With r2SCAN+rVV10, we obtain for the band of the Si-Cl stretch of Cl bonded to Si (mixed with the motion of the slab's own bonds; one mode per cell) on Si(111) with a full monolayer of Cl in on-top sites (cell area 1.2 nm²) a harmonic normal-mode frequency of 582 1/cm.

Calculations on the band of the symmetric N-H stretch of NH2 bonded to Hf and N (one mode per cell) at the reacting site after the step O-HfCl3* + N2H4 → O-HfCl2(NHNH2)* + HCl (earlier: HfCl4 binds at O-H and loses Cl as HCl) on hydroxylated (101) face of α-cristobalite SiO2 with 4.9 OH nm⁻² present as single silanols (cell area 1.6 nm²) with PBEsol (remark: such values missed their lab check in r2SCAN+rVV10; the product may have lower forms) yield a harmonic normal-mode frequency of 3342 1/cm.